Within RPBE//rev-vdW-DF2, MoO2(acac)2 adsorbed on Mo(110) precovered with 9.1 NH per nm² (1.75 nm² cell, acac: acetylacetonate) (remark: the same calculation in rev-vdW-DF2 missed its lab check on clean surfaces; the layer rearranges into a higher form than its reference, and a lower one may exist; an adsorbed state may be short-lived; the layer has a lower arrangement that the search missed) is found to have a ΔE_ads relative to the clean surface (positive = weaker adsorption) of 1.98 eV.
Within rev-vdW-DF2, AlH(CH3)2 adsorbed on Al-terminated θ-CuAl2(001) precovered with 3.8 (Cp) per nm² (1.83 nm² surface supercell) (remark: this method missed its lab check on clean surfaces; the surface itself rearranges; an adsorbed state may be short-lived; the search may have missed a lower arrangement of the layer; the clean surface's cell may differ in width; it binds differently on the clean surface) is found to have a ΔE_ads relative to the clean surface (positive = weaker adsorption) of 0.72 eV.
Within RPBE//rev-vdW-DF2, Ti(N(CH3)2)3Cp adsorbed on Si-terminated C54-TiSi2(111) precovered with 8.8 Cl per nm² (1.82 nm² surface supercell) (remark: the same calculation in rev-vdW-DF2 missed its lab check on clean surfaces; may include a further rebuilding of the surface; it binds differently on the clean surface) is found to have a ΔE_ads relative to the clean surface (positive = weaker adsorption) of -0.11 eV.
NH2 adsorbed on Ir(211) precovered with 1.6 (MeCp) per nm² (1.82 nm² cell) was studied in optB88-vdW//rev-vdW-DF2 (remark: the same calculation in rev-vdW-DF2 missed its lab check on clean surfaces; the clean surface's cell may differ in width), where its ΔE_ads relative to the clean surface (positive = weaker adsorption) equals 0.18 eV.